{"compound": "Pt5RhGe2", "space_group": "I422", "method": "r²SCAN", "crystal density [g cm⁻³]": 16.93, "energy above the convex hull of competing phases [meV atom⁻¹]": 49, "energy of cohesion [eV per atom]": 5.50, "D(EF) [per eV per atom]": 0.71}
{"compound": "GaO2H2F", "space_group": "Cc", "method": "r²SCAN", "crystal density [g cm⁻³]": 4.02, "energy above the convex hull of competing phases [meV atom⁻¹]": 28, "energy of cohesion [eV per atom]": 4.09}
{"compound": "Ti6Hf2ScN11", "space_group": "Cm", "method": "r²SCAN", "crystal density [g cm⁻³]": 6.33, "energy above the convex hull of competing phases [meV atom⁻¹]": 47, "D(EF) [per eV per atom]": 0.24}
{"compound": "Y7Ge6Se20", "space_group": "P2/m", "method": "r2SCAN+rVV10", "crystal density [g cm⁻³]": 4.83, "energy above the convex hull of competing phases [meV atom⁻¹]": 64, "energy of cohesion [eV per atom]": 4.53, "D(EF) [per eV per atom]": 0.38}
{"compound": "AlGa2Rb3Te6", "space_group": "C2/c", "method": "r2SCAN+rVV10", "crystal density [g cm⁻³]": 4.41, "energy above the convex hull of competing phases [meV atom⁻¹]": 33, "energy of cohesion [eV per atom]": 3.13}
{"compound": "In4Mg3", "space_group": "Cmmm", "method": "r2SCAN+rVV10", "crystal density [g cm⁻³]": 5.51, "energy above the convex hull of competing phases [meV atom⁻¹]": -3, "energy of cohesion [eV per atom]": 2.41, "D(EF) [per eV per atom]": 0.35}
{"compound": "Al2Cd2LiNaF12", "space_group": "P321", "method": "r2SCAN+rVV10", "crystal density [g cm⁻³]": 4.17, "energy above the convex hull of competing phases [meV atom⁻¹]": 9, "energy of cohesion [eV per atom]": 4.59}
{"compound": "Hf3Lu4S12", "space_group": "P-3", "method": "r2SCAN+D4", "crystal density [g cm⁻³]": 6.05}
{"compound": "CoFe8BaSi4", "space_group": "I4/mcm", "method": "r²SCAN", "crystal density [g cm⁻³]": 6.35, "energy above the convex hull of competing phases [meV atom⁻¹]": 120, "energy of cohesion [eV per atom]": 4.66, "D(EF) [per eV per atom]": 0.76}
{"compound": "Si4B2O11", "space_group": "C2/m", "method": "r2SCAN+rVV10", "crystal density [g cm⁻³]": 1.59, "energy above the convex hull of competing phases [meV atom⁻¹]": 97, "energy of cohesion [eV per atom]": 6.54}
{"compound": "HfThC2", "space_group": "R-3m", "method": "GGA-PBEsol", "crystal density [g cm⁻³]": 11.83, "energy above the convex hull of competing phases [meV atom⁻¹]": 165, "D(EF) [per eV per atom]": 0.22}
{"compound": "CaHfTeO6", "space_group": "P312", "method": "r2SCAN+rVV10", "crystal density [g cm⁻³]": 6.08, "energy above the convex hull of competing phases [meV atom⁻¹]": 39, "energy of cohesion [eV per atom]": 5.76}
{"compound": "Zr2PbO6", "space_group": "P21/c", "method": "r²SCAN", "crystal density [g cm⁻³]": 7.26, "energy above the convex hull of competing phases [meV atom⁻¹]": 31, "energy of cohesion [eV per atom]": 6.26}
{"compound": "Ni4ScGe", "space_group": "F-43m", "method": "r²SCAN", "crystal density [g cm⁻³]": 7.75, "energy above the convex hull of competing phases [meV atom⁻¹]": 133, "energy of cohesion [eV per atom]": 4.74, "D(EF) [per eV per atom]": 0.73}
{"compound": "GaTlK2Te4", "space_group": "I-42m", "method": "r2SCAN+rVV10", "crystal density [g cm⁻³]": 5.42, "energy above the convex hull of competing phases [meV atom⁻¹]": 8, "energy of cohesion [eV per atom]": 2.90}
{"compound": "Mo6Zn7Ca5O30", "space_group": "P1", "method": "r²SCAN", "crystal density [g cm⁻³]": 4.65, "energy above the convex hull of competing phases [meV atom⁻¹]": 66, "energy of cohesion [eV per atom]": 5.22}